Simulation summary

rhombohedral SrMg2Pt (space group #160) | PET-MAD-S 1.6 (machine-learned potential) | formation energy per atom: -0.56 eV per atom
monoclinic Hf3Rh2CuGaAl2 (space group #8), Zn_Al center, substitution level 1/6 | r2SCAN | substitutional energy: 0.54 eV
tetragonal BaAu3Si(1 0 0) surface (space group #107), d_slab = 7.0 Å | TM | electron work function: 3.49 eV
triclinic Si4As3NO2 (space group #1) | TM (remark: doubtful: it includes the strain energy of another functional's geometry) | ΔE_mix vs. Cmc21 Si2N2O and Cmc21 Si2As2O: 100.7 meV/atom
monoclinic TaSi2C3 (space group #8), W_Ta center (site 2 of 2), substitution level 1/6 | HSE06 (remark: doubtful: it includes the strain energy of another functional's geometry) | substitutional energy: 1.20 eV
orthorhombic HfV3O8 (space group #47) | r²SCAN+rVV10 | electronic DOS in a window of about ±0.4 eV centered on the Fermi energy: 0.283 states/eV per atom | spin polarisation of the electronic states near the Fermi level: 99.74 % | maximum local spin moment: 0.988 μB
trigonal Zr3TaC2 (space group #164) | PBEsol | volume per atom: 15.9 Å³/atom
tetragonal Ni5CuAl4 (space group #123) | r2SCAN | lattice parameter a: 2.878 Å | c-axis lattice parameter: 13.95 Å | density ρ: 6.683 g/cm^3 | average nearest-neighbour interatomic distance: 2.460 Å | shortest nearest-neighbor distance: 2.435 Å